First-principles data

Task: estimate the RPBE ΔSCF on r2SCAN+rVV10 geometries result for a Cl atom (in Cl4Mo; bonded to Mo, and to Ru of the surface; one of 2 alike) of reacted MoCl5 (split into Cl4Mo (on Al and Ru) and Cl (on Al and Ru)) on RuAl(110) (clean surface) (at a coverage of 1.00/nm²) (remark: its lab check passed, but had no case like this; other products may be lower).
Answer: E_B(Cl 2p3/2) (E_F = 0, calibrated to one experimental line) 198.56 eV

Q: What does r2SCAN+rVV10 give for CH2 on clean monoclinic ZrO2(-111) (associative (non-dissociative) adsorption at 0.75 nm⁻²)?
A: The deformation energy of the substrate is 0.62 eV, the E(adsorbate in adsorbed geometry) − E(relaxed free adsorbate) is 0.20 eV, the E_int between the deformed adsorbate and surface is -3.78 eV, the nonlocal correlation contribution to the adsorption energy (dispersion) is -0.12 eV, the zero-point energy change upon adsorption (ΔZPE) is 0.25 eV and the highest normal-mode wavenumber of the adsorbate in the harmonic approximation is 3097 cm-1.

Q: What does hybrid DFT (HSE06) give for a Cu interstitial defect in alpha-quartz SiO2 in P3221 (charge-state-specific ground-state geometry) (remark: the supercell may bias an open shell's anisotropy; not checked against measurements)?
A: The defect level E(+2/+1) − E_v, hydrostatic strain with ΔV/V₀ = -1.5% is 1.385 eV, the defect level E(+2/+1) − E_v, hydrostatic strain with ΔV/V₀ = +1.5% is 1.318 eV, the (+2/+1) charge transition level above the VBM at -2% biaxial strain in the (001) plane is 1.405 eV, the (+2/+1) charge transition level above the VBM at +2% biaxial strain in the (001) plane is 1.278 eV, the defect level E(+2/+1) − E_v in the most stable orientation, uniaxially stressed along [100] to -1% strain is 1.380 eV and the defect level E(+2/+1) − E_v in the most stable orientation, uniaxially stressed along [100] to +1% strain is 1.338 eV.

Task: estimate the HSE06 on r2SCAN geometries result for 3C-SiC (F-43m) with Sb on 3.7% of the Si sites (1.8×10²¹ cm⁻³) (periodic array of neutral dopants, at the undoped r2SCAN lattice, no spin-orbit coupling) (remark: not checked against measurements).
Answer: free-electron count per dopant 1 and calculated band gap E_g of the undoped host 2.224 eV

Q: What does r2SCAN with a full core hole give for an O atom (neighbours Ga at 1.84 Å (which has 4 O), Zn at 1.93 Å (4 O), Zn at 2.05 Å (4 O), Zn at 2.27 Å (6 O)) in InGaZnO4 with an amorphous structure (non-defective cell, melt-quench realization 7, spectrum broadened by 1 eV, photon energies calibrated using the experimental ZnO peak) (remark: not checked against measurements; a learned potential made the glass)?
A: The σ_peak (O K-edge absorption, 1st of 3 peaks) is 1.42 Mb, the O K-edge XAS intensity at the top of peak 2 of 3 (as a cross section) is 0.90 Mb and the O K-edge absorption cross section at the 3rd of 3 peaks is 0.58 Mb.

Q: What does DFT (r2SCAN) give for an O atom (bonded to 4 In; 2.32 Å from the defect) at an O vacancy holding two H (charge +2; as one H on metal and a hydroxyl; the missing O was bonded to 3 In and 1 Zn; nearest metals Zn at 1.8 Å, In at 2.1 Å, In at 2.4 Å, In at 2.4 Å and Ga at 3.8 Å) in In-Ga-Zn oxide (amorphous, 2:1:1 metal atomic ratio) (remark: not checked against measurements; a learned potential made the glass; without the cell's charged background, about 0.2 eV higher per unit of positive charge; with the core hole its sign may differ)?
A: The initial-state ΔBE(O 1s) vs. the O mean in the defect-free film is 0.50 eV and the O 1s binding energy shift without final-state effects, relative to the same atom in the absence of the defect is 0.64 eV.

Q: What does transition-state theory on HSE06-D3(BJ)//r2SCAN+rVV10 give for the reaction [C8H17O3P]H* + MoCl5 → [C8H17O3P]MoCl4* + HCl at a full inhibitor layer of octylphosphonic acid (bound by OctPO3H2 + NH2* → PC8H18O3* + NH3; 4.3 per nm²), less one molecule per cell, on amorphous Si3N4, surface groups: 4.3 NH2/nm² + 4.3 NH/nm² (in-plane cell area 1.16 nm², pressure of the gas 10 Pa) (remark: not checked against measurements; an unconfirmed saddle; its edge-sharing tetrahedra may be unusually reactive; one patch of a glass that a learned potential made; the reference layer relaxed to a lower form; the slab has a lower form; with estimated vibrations)?
A: The Arrhenius activation energy for reaction from the adsorbed state (400 °C) is 1.08 eV, the log10 of the surface reaction rate constant relative to the adsorbed state, k in s⁻¹, T = 400 °C is 3.7 and the log10 of the reaction probability at 400 °C is -9.0.

Task: estimate the DFT (r2SCAN) result for Ti-substituted Hf0.5Zr0.5O2 with the tetragonal P42/nmc structure and an Ti cation fraction of 6.25% (ε_xx = ε_yy = -1% referred to the polar phase's (001) plane, this phase's own lowest-energy orientation, one SQS realization, Hf15Zr15Ti2O64) (remark: not checked against measurements; the tetragonal cell has distorted in this method).
Answer: calculated energy band gap (counting any defect levels) 3.8 eV